Calculated properties

With r²SCAN, we obtain for Cu<sub>6</sub>GaSi (No. 187) a width of hyperbolic range of 0.00 eV.

Calculations on a Mn dopant on a Nb site in Ba<sub>2</sub>AlNbO<sub>6</sub> (No. 225) with r²SCAN with HSE06 band edges yield a transition level above valence band (-1/-2) of 3.00 eV and a transition level below conduction band (-1/-2) of 1.49 eV.

Calculations on holes in SmCuO2 (R-3m) with HSE yield a Seebeck coefficient at 900 K (doping 1e+18 per cm³) of 854 μV/K, a Seebeck coefficient at 900 K (doping 1e+19 per cm³) of 656 μV/K, a Seebeck coefficient at 900 K (doping 1e+20 per cm³) of 458 μV/K and a Seebeck coefficient at 900 K (doping 1e+21 per cm³) of 258 μV/K.

With r²SCAN+rVV10, we obtain for CoGa(110) [Pm-3m] on germanium dioxide (10-11) [P3<sub>1</sub>21] (remark: this method failed a lab check: work of separation) a work of separation of 1.47 J/m².

Calculations on ScMg<sub>4</sub>Zr<sub>2</sub> (No. 139) with r²SCAN yield an electrons outside the atoms per formula unit of 0.12.

Calculations on the 197Au Mössbauer resonance in Ag<sub>2</sub>ZnAuF<sub>6</sub> (No. 2) with r²SCAN yield a quadrupole splitting (Au) of -0.72 mm/s, a field gradient Vzz (Au) of -6.75 ×10²¹ V/m² and a field gradient's asymmetry (Au) of 0.23.

With r²SCAN+rVV10, we obtain for BaAgAuSe<sub>2</sub> (No. 67) a field gradient's asymmetry (Ba) of 0.05.

With r²SCAN, we obtain for Fe<sub>5</sub>Ni<sub>6</sub>Ir (No. 71) a field gradient Vzz (Ir) of 3.13 ×10²¹ V/m², a field gradient's asymmetry (Ir) of 0.06, a quadrupole coupling size (Ir) of 61.8 MHz and a highest NQR line (Ir) of 30.9 MHz.

With r²SCAN, we obtain for NaMn<sub>5</sub>S<sub>8</sub> (No. 1) an electron density of states mass of 2.8 m_e, an effective density of conduction states at 300 K of 1.2e+20 per cm³, a distance to the next conduction band of its spin of 0.10 eV, a hole mass of 2.3 m_e, a hole density of states mass of 3.3 m_e and an effective density of valence states at 300 K of 1.5e+20 per cm³.

With HSE, we obtain for an Y monovacancy in CaYAuSe<sub>3</sub> (No. 11) a transition level above valence band (-2/-3) of 0.39 eV and a transition level below conduction band (-2/-3) of 0.07 eV.

With r²SCAN with HSE06's shift, we obtain for Ge<sub>30</sub>As<sub>32</sub>Te<sub>38</sub> glass (remark: a learned potential made the glass; this method failed a lab check: Tauc gap, between like materials) a calculated Tauc gap of 0.481 eV.

Calculations on a native Ba interstitial in 9R-BaSiO<sub>3</sub> (growth conditions most conducive to defect formation) with r²SCAN with HSE06 band edges (remark: further charges may be stable) yield a formation energy with Fermi level in mid gap of 8.96 eV.

Calculations on Np(HPO<sub>3</sub>)<sub>2</sub> (No. 164) with r²SCAN+rVV10 yield a net moment of 0.27 μB/atom.

Calculations on FeCl<sub>2</sub> (No. 12) with HSE yield a calculated band gap of 3.03 eV.

With r²SCAN+rVV10 shifted to the HSE06 gap, we obtain for PaOBr (No. 10) a refractive index at long wavelengths of 3.49, an electronic permittivity of 12.2, a refractive index at 589 nm of 2.76, a birefringence at long wavelengths of 0.640, a birefringence at 589 nm of 2.319 and an onset of direct absorption at 1 per μm of 1.06 eV.

With r²SCAN, we obtain for the 197Au Mössbauer spectrum of Mg3Pd2Au2 (C2/m) a quadrupole splitting (Au) of 1.41 mm/s, a field gradient Vzz (Au) of 12.7 ×10²¹ V/m² and a field gradient's asymmetry (Au) of 0.50.

With r²SCAN + spin-orbit coupling, we obtain for V<sub>4</sub>CrCo (No. 123) an orbital moments (spins along c, Cr) of -0.003 μB.

With r²SCAN with HSE06 band edges, we obtain for a native Al interstitial in ordered Ga<sub>0.5</sub>Al<sub>0.5</sub>P (No. 115) (growth conditions most conducive to defect formation) (remark: further charges may be stable) a formation energy with Fermi level in mid gap of 2.95 eV.

Calculations on Ca<sub>4</sub>RhSn (No. 15) with r²SCAN yield a nearest neighbours (Ca–Rh) of 2.93 Å and a nearest neighbours (Ca–Sn) of 3.24 Å.

Calculations on LaRhAu<sub>2</sub> (No. 15) with r²SCAN yield a field gradient Vzz (Au) of -26.9 ×10²¹ V/m², a field gradient's asymmetry (Au) of 0.38, a quadrupole coupling size (Au) of 356 MHz and a highest NQR line (Au) of 182 MHz.

Calculations on Ba3Mg4Zn4 (I-43m) with r²SCAN yield a calculated band gap of 0.00 eV.

With r²SCAN+rVV10 and r²SCAN, we obtain for CuAuGa<sub>2</sub>Te<sub>4</sub> (No. 82) a hole polaron mass of 0.39 m_e.

Calculations on monolayer tin disulfide stacked on monolayer bismuth selenide with r²SCAN+rVV10 yield an interface dipole of 0.001 eV.

With r²SCAN, we obtain for Sr<sub>3</sub>Au<sub>2</sub>In<sub>7</sub> (No. 166) a field gradient Vzz (Au) of -10.2 ×10²¹ V/m², a field gradient's asymmetry (Au) of 0.00, a quadrupole coupling size (Au) of 135 MHz and a highest NQR line (Au) of 67.5 MHz.